{"compound": "tetragonal Fe5Ir", "space_group": "P4/mmm, tetragonal", "method": "DFT-PBEsol", "elastic constant C13 [GPa]": 182.9, "elastic constant C33 [GPa]": 306.2, "elastic constant C44 [GPa]": 155.0, "largest spin moment on one atom [μB]": 2.287, "Poisson's ratio (Hill average)": 0.284, "longitudinal speed of sound in a polycrystal [km/s]": 5.508}
{"compound": "tetragonal Ni2AuZn", "space_group": "P4/mmm, tetragonal", "method": "HISS", "remark": "doubtful: the cell isn't fully relaxed", "elastic constant C13 [GPa]": 106.2, "elastic constant C33 [GPa]": 150.0, "elastic constant C44 [GPa]": 53.00, "largest spin moment on one atom [μB]": 0.992, "Poisson's ratio (Hill average)": 0.398, "longitudinal speed of sound in a polycrystal [km/s]": 3.899}
{"compound": "tetragonal Fe4Zn3", "space_group": "I4/mmm, tetragonal", "method": "DFT-PBEsol", "elastic constant C13 [GPa]": 121.3, "elastic constant C33 [GPa]": 167.9, "elastic constant C44 [GPa]": 102.3, "largest spin moment on one atom [μB]": 2.146, "Poisson's ratio (Hill average)": 0.312}
{"compound": "V2CrB6", "space_group": "P6/mmm", "method": "DFT-PBEsol", "elastic constant C13 [GPa]": 147.3, "elastic constant C33 [GPa]": 362.2, "elastic constant C44 [GPa]": 217.6, "largest spin moment on one atom [μB]": 0.924, "Poisson's ratio (Hill average)": 0.183, "longitudinal speed of sound in a polycrystal [km/s]": 10.41}
{"compound": "tetragonal Fe6CoPd3Ni2", "space_group": "P4mm, tetragonal", "method": "DFT-PBEsol", "elastic constant C13 [GPa]": 174.8, "elastic constant C33 [GPa]": 283.6, "elastic constant C44 [GPa]": 121.2, "largest spin moment on one atom [μB]": 2.916, "Poisson's ratio (Hill average)": 0.313}
{"compound": "tetragonal Ru2RhPt", "space_group": "P4mm, tetragonal", "method": "DFT-PBEsol", "elastic constant C13 [GPa]": 218.7, "elastic constant C33 [GPa]": 503.8, "elastic constant C44 [GPa]": 200.6, "Poisson's ratio (Hill average)": 0.260, "longitudinal speed of sound in a polycrystal [km/s]": 6.094, "transverse speed of sound in a polycrystal [km/s]": 3.469}
{"compound": "rhombohedral LaPdAuAg", "space_group": "R3m, rhombohedral", "method": "DFT-PBEsol", "elastic constant C13 [GPa]": 62.59, "elastic constant C33 [GPa]": 105.2, "elastic constant C44 [GPa]": 25.33, "Poisson's ratio (Hill average)": 0.373, "longitudinal speed of sound in a polycrystal [km/s]": 3.359, "transverse speed of sound in a polycrystal [km/s]": 1.512}
{"compound": "tetragonal MgIrZn2", "space_group": "I4/mmm, tetragonal", "method": "DFT-PBEsol", "elastic constant C13 [GPa]": 121.7, "elastic constant C33 [GPa]": 185.5, "elastic constant C44 [GPa]": 89.60, "Poisson's ratio (Hill average)": 0.323, "longitudinal speed of sound in a polycrystal [km/s]": 4.558, "transverse speed of sound in a polycrystal [km/s]": 2.332}
{"compound": "hexagonal Ti2NiAl3", "space_group": "P63/mmc, hexagonal", "method": "DFT-PBEsol", "elastic constant C13 [GPa]": 78.16, "elastic constant C33 [GPa]": 258.7, "elastic constant C44 [GPa]": 95.33, "largest spin moment on one atom [μB]": 0.496, "Poisson's ratio (Hill average)": 0.211, "longitudinal speed of sound in a polycrystal [km/s]": 7.629}
{"compound": "tetragonal CoCu", "space_group": "P4/nmm, tetragonal", "method": "DFT-PBEsol", "elastic constant C13 [GPa]": 165.8, "elastic constant C33 [GPa]": 245.6, "elastic constant C44 [GPa]": 120.5, "largest spin moment on one atom [μB]": 1.606, "Poisson's ratio (Hill average)": 0.315, "longitudinal speed of sound in a polycrystal [km/s]": 5.650}
{"compound": "SrBi2TiO6", "space_group": "R3", "method": "DFT-PBEsol", "elastic constant C13 [GPa]": 49.40, "elastic constant C33 [GPa]": 89.42, "elastic constant C44 [GPa]": 28.64, "Poisson's ratio (Hill average)": 0.379}
{"compound": "Na3LuCl6", "space_group": "R-3", "method": "DFT-PBEsol", "elastic constant C13 [GPa]": 17.97, "elastic constant C33 [GPa]": 38.10, "elastic constant C44 [GPa]": 12.40, "Poisson's ratio (Hill average)": 0.309, "longitudinal speed of sound in a polycrystal [km/s]": 3.486, "transverse speed of sound in a polycrystal [km/s]": 1.833}